Simulation summary

Calculations on CsNaRuO3 (space group Cmcm) with r2SCAN meta-GGA yield a magnetic moment of 0.00 μ_B/atom.

With r2SCAN meta-GGA, we obtain for rhombohedral Co4MnSe4 (space group No. 160) a magnetic moment of 0.56 μ_B/atom.